First-principles data

1. zinc-blende germanium carbide: optB88-vdW calculated band gap 1.75 eV
2. F<sub>4</sub>MnNi in Cmmm, orthorhombic: r2SCAN meta-GGA (remark: doubtful: it includes the strain energy of another functional's geometry) formation energy from the elements -2.57 eV/atom
3. BiVO4 in P2/m: DFT (PBEsol) a-axis length 4.943 Å, cell parameter along the b axis 3.108 Å, c-axis length 4.956 Å, crystallographic density D<sub>x</sub> 7.064 g cm⁻³, average nearest-neighbour interatomic distance 1.947 Å, β angle of the conventional unit cell 90.53 ° [observed: BiVO4 (pucherite, Pbcn): density = 6.57 g/cm³]
4. NiCoF2Cl2 in Cmmm: MACE-MPA-0 (machine-learned potential) modulus of rigidity (Hill average) 33.66 GPa, E<sub>Hill</sub> 84.25 GPa